First-principles data

RuIr$_4$Co$_3$ (110) surface (P4/mmm, no. 123), 5.6-Å-thick slab / vdW-DF-cx / calculated band gap 0.00 eV
InNiGe (F-43m), neutral In vacancy, 24-atom cell / r²SCAN / mean outward shift of the defect site's first shell of neighbours -0.089 Å / largest shift of a host atom 0.089 Å
Ti$_4$CP$_2$N (P-3m1, no. 164) / GGA-PBEsol / bulk modulus 206 GPa
VNbW2O10 (P4mm), neutral O vacancy (next to 1 Nb), 28-atom cell, from the pure elements / r²SCAN (remark: doubtful) / formation energy 5.76 eV
Hg$_2$Zn$_3$Se$_3$Te$_2$ (R3m, no. 160) / Stillinger-Weber (force field) / lowest optical phonon at the zone centre (negative if imaginary) 26.79 cm⁻¹
3R β-CuCNS (R3m), Fe substituting for Cu, 1 in 8 / MS-PBEl / net spin moment of the cell 3 μB / largest spin moment on one atom 2.592 μB
Sr$_4$Pt$_4$InGaSn$_6$ (P1, no. 1) / r²SCAN (remark: doubtful: it includes the strain energy of another functional's geometry) / formation energy -0.79 eV/atom
Pb$_4$SnSSe$_4$ (100) surface (C2/m, no. 12), 12.3-Å-thick slab / HSE / ionization potential 4.93 eV